Simulation summary

With DFT-HSE06, we obtain for Ir substituting for V in CaV2O6 (C2/m) (1 in 6) (remark: doubtful) a calculated largest eigenvalue gap in the neighborhood of the Fermi level of 2.091 eV.
Calculations on the Mg2YAu (010) surface (Cmcm) (slab thickness = 15.2 Å) with DFT-PBEsol yield an E_vac − EF of 3.04 eV.
Calculations on the monoclinic NiTi (001) surface (slab thickness = 18.6 Å) with HSE12s yield an E_vac − EF of 4.11 eV.
With DFT-r2SCAN, we obtain for Ti2ZrNi4Si4 (Immm) a formation energy per atom of -0.86 eV atom⁻¹.
With DFT-r2SCAN, we obtain for the Li2CaAg2As2 (10-11) surface (R-3m) (slab thickness = 3.7 Å) a γ_surf of 0.97 J m⁻².
Calculations on K5CuBi2 (R-3m) with PET-OMat-S (machine-learned potential) yield a bulk modulus of 14 GPa.
With DFT-HSE06, we obtain for Al substituting for Ga in CaMgGa2 (P4/mmm) (1 in 16) an average DOS within approximately ±0.4 eV of the Fermi level of 0.281 states/eV per atom.
Calculations on BaPdO3 (C2/m) with HSEsol yield a calculated electronic band gap of 3.11 eV.
Calculations on NbZnGa (P4/nmm) with DFT-r2SCAN yield a volume of 15.5 Å³/atom.
Calculations on Sc2Rh4ZnGa (P4/mmm) with r2SCAN+SOC yield an average DOS within approximately ±0.4 eV of the Fermi level of 0.314 states/eV per atom.
Calculations on Al on the Ag site in AgGaTe2 (I-42d) (25% Al doping) with DFT-r2SCAN yield a unit cell dimension a of 6.427 Å, a length of lattice vector c of 12.30 Å, a mean dopant–neighbour distance over the 4 closest atoms of 2.643 Å and a relative change in volume per atom of 3.435 %.
With SevenNet-0 (machine-learned potential), we obtain for Y on the Te site in gamma-TeO2 (site fraction 1/8) a substitution energy of -6.03 eV.
Calculations on Mg8Pt4Pd2ZnIn (P2/m) with DFT-r2SCAN yield an average DOS within approximately ±0.4 eV of the Fermi level of 0.299 states/eV per atom and a mixing enthalpy with respect to R-3m Mg4Pt2PdIn and R-3m Mg4Pt2PdZn of 1.828 meV per atom.
Calculations on the BaRuIrGe2 (100) surface (I-4m2) (slab thickness = 4.3 Å) with DFT-PBEsol yield an E_vac − EF of 3.71 eV.
Calculations on neutral antisite Ge on the Pd sublattice in Pt2PdGe (Fmmm) (32-site supercell) with DFT-PBEsol yield an average DOS within approximately ±0.4 eV of the Fermi level of 0.414 states/eV per atom.
Calculations on a (010) film of Mg2ZnSi (about 8 Å thick (on the ordered crystal's own axes)) with DFT-HSE06 yield an E_vac − EF of 4.11 eV.